Calculations on the short-circuited Mo(110)/Pca2_1-ZrO₂(001)/Mo(110) heterostructure (8 cation planes thick, bcc Mo strained to fit the film, abrupt single-domain model, polarization counted from cubic fluorite, with 1/2 N added for each outermost cation at its top interface, polarized away from the top interface, at the interface that the polarization points away from) with r²SCAN+rVV10 (remark: not checked against measurements) yield an interfacial Zr–Mo contact density (Zr in the film, Mo in the electrode) of 25.0 per nm², a smallest interatomic separation between film-side Zr and electrode-side Mo of 2.91 Å and a mean interfacial bond length between film Zr and electrode Mo of 3.51 Å.